Computed values

Task: estimate the DFT-HSE06 result for sulfur-site phosphorus in ordered Hg0.5Zn0.5S (P-4m2) (1 in 16).
Answer: calculated widest gap near the Fermi level 1.318 eV and calculated gap between filled and empty levels 0.000 eV

Q: What does HISS give for Sc4Al3N7 (C2/m)?
A: The calculated widest gap near the Fermi level is 2.348 eV and the calculated gap between filled and empty levels is 2.348 eV.